Computed values

Compound & Space group & System & Functional & Remark & E − E(C2 ordering) [meV atom⁻¹] \\
\hline
Nb3AsP2 & Cc & - & LAK & doubtful: it includes the strain energy of another functional's geometry & 1.134 \\
Nb$_4$AsP$_3$ & No. 1 & - & r²SCAN+rVV10 & doubtful: it includes the strain energy of another functional's geometry & -3.296 \\
ScInSi$_2$O$_7$ & No. 12 & - & HSE06 & doubtful: it includes the strain energy of another functional's geometry & -1.339 \\
Ga$_2$Al$_2$NP$_3$ & No. 42 & - & PET-MAD-S 1.6 (machine-learned potential) & - & -0.183 \\
TaNbP2 & Pc & Pc order with 38% unlike pairs & PBEsol & - & 0.252 \\
SnGeTe2 & C2/m & R-3m order & PBEsol & - & -6.127 \\
TiIrBr$_6$ & No. 15 & - & PBEsol & doubtful: it includes the strain energy of another functional's geometry & -25.64 \\
YLuSi$_2$O$_7$ & No. 15 & - & HSE06 & doubtful: it includes the strain energy of another functional's geometry & 0.905 \\
Mg$_3$Zn$_5$O$_8$ & No. 8 & - & MACE-MPA-0 (machine-learned potential) & - & 2.070 \\
TaNb$_3$P$_4$ & No. 9 & Cc order with 50% unlike pairs & r2SCAN & - & 0.171 \\
HfZrN$_2$ & No. 12 & R-3m order & PBE & doubtful: it includes the strain energy of another functional's geometry & -7.879 \\
Hf$_2$ZrCN$_2$ & No. 5 & Imm2 order & r2SCAN & doubtful: it includes the strain energy of another functional's geometry & 0.606 \\
Li$_2$TaNbO$_6$ & No. 12 & - & PBE & doubtful: it includes the strain energy of another functional's geometry & -0.592 \\
In$_2$Ga$_2$AlSb$_5$ & No. 22 & - & LDA & doubtful: it includes the strain energy of another functional's geometry & -1.668 \\